Calculated properties

Q: What does SevenNet-0 (machine-learned potential) give for NiSiGe (P4/nmm) (1/1 SL)?
A: The G$_H$ is 20.72 GPa, the aggregate Young's modulus Y (VRH) is 58.88 GPa, the Poisson's ratio ν$_H$ in the Hill approximation is 0.420, the longitudinal wave velocity of the polycrystalline aggregate is 5.007 km s⁻¹, the v$_t$ (polycrystal) is 1.855 km s⁻¹ and the θ$_D$^el is 256.2 K.